Computed values

| compound | symmetry | theory | remark | N(E) within ~0.2 eV of E_F [states/eV per atom] | electron spin polarization in an energy window around E_F [%] |
|---|---|---|---|---|---|
| Mn2Fe2N | Cmmm, No. 65 | GGA-PBEsol | doubtful | 1.201 | 20.99 |